Relaxed structures from a DFT study of the recoil ejection of Cl from the surface of initially bare Ge(100), with buckled dimers (p(2×2)), then modified (added HCl: 4.7 per nm²)

They can include metastable forms, forms that only their symmetry keeps from distorting, and reference structures, such as a clean host or a free molecule. Many lattices were held, and may come from another functional. Learned potentials proposed many of the starting structures, and made any amorphous part.

A slab (6 Cl, 56 Ge and 22 H atoms), relaxed in r2SCAN with the first 32 atoms held:
84
Lattice="11.3135 0 0 0 11.3135 0 0 0 25.3" pbc="T T F"
H 3.683 0.842 2.007
H 9.322 0.855 2
H 4.815 1.974 2.007
H 10.459 1.992 2
H 0.855 3.665 2
H 6.498 3.683 2.007
H 1.992 4.802 2
H 7.63 4.815 2.007
H 3.665 6.511 2
H 9.34 6.498 2.007
H 4.802 7.649 2
H 10.472 7.63 2.007
H 0.842 9.34 2.007
H 6.511 9.322 2
H 1.974 10.472 2.007
H 7.649 10.459 2
Ge 2.828 0 2.938
Ge 8.485 0 2.938
Ge 0 2.828 2.938
Ge 5.657 2.828 2.938
Ge 2.828 5.657 2.938
Ge 8.485 5.657 2.938
Ge 0 8.485 2.938
Ge 5.657 8.485 2.938
Ge 1.414 1.414 4.353
Ge 7.071 1.414 4.353
Ge 4.243 4.243 4.353
Ge 9.899 4.243 4.353
Ge 1.414 7.071 4.353
Ge 7.071 7.071 4.353
Ge 4.243 9.899 4.353
Ge 9.899 9.899 4.353
Ge 5.669 0.005 5.763
Ge 2.821 2.841 5.751
Ge 8.501 2.825 5.764
Ge 11.308 5.641 5.765
Ge 5.653 5.674 5.765
Ge 2.834 8.471 5.762
Ge 8.465 8.495 5.756
Ge 11.307 11.312 5.761
Ge 4.26 1.448 7.137
Ge 7.102 4.275 7.146
Ge 9.854 7.048 7.139
Ge 1.39 9.87 7.144
Ge 9.908 1.413 7.202
Ge 1.408 4.226 7.195
Ge 4.242 7.071 7.212
Ge 7.08 9.912 7.204
Ge 5.689 2.887 8.534
Ge 11.261 8.43 8.527
Ge 2.838 11.312 8.474
Ge 0.029 2.787 8.647
Ge 2.821 5.628 8.616
Ge 8.485 5.656 8.624
Ge 5.678 8.494 8.627
Ge 8.522 11.303 8.645
Ge 1.467 1.309 10.024
Ge 7.011 1.415 9.977
Ge 4.274 4.229 10.028
Ge 9.971 4.283 10.011
Ge 1.37 7.068 9.97
Ge 4.204 9.944 9.986
Ge 9.983 9.866 10.037
Ge 7.062 7.05 10.061
H 4.16 7.107 11.111
Ge 3.34 2.315 11.243
Ge 2.302 8.979 11.184
Ge 5.114 0.527 11.253
Ge 8.492 2.828 11.291
Ge 5.252 6.033 11.326
Ge 8.242 8.762 11.331
Ge 0.565 10.746 11.307
Ge 0.113 5.601 11.436
H 7.185 9.852 11.608
H 1.098 4.636 12.111
H 10.617 6.366 12.482
Cl 9.692 1.528 12.56
Cl 7.396 3.972 12.776
H 5.422 5.861 12.829
H 0.345 10.981 12.804
Cl 5.61 0.097 13.32
Cl 2.878 2.764 13.319
Cl 8.843 8.16 13.331
Cl 2.729 8.467 13.266
